Calculated properties

crystal; case; theory; C 2p character of the excess-electron orbital in the relaxed anion [%]; Mo 4d character of the excess-electron orbital in the relaxed anion [%]; O 2p character of the excess-electron orbital in the relaxed anion [%]; Mo 5s character of the excess-electron orbital in the relaxed anion [%]; contribution from outside the free atoms' occupied shells to the extra electron's orbital in the optimised anion [%]; r.m.s. radius of the attached electron's orbital in the geometry-optimised anion [Å]
gaseous Mo(CO)4(py); name: tetracarbonyl(pyridine)molybdenum; ωB97M-V//ωB97X-D3(BJ); 44; 22; 14; 5; 9; 2.4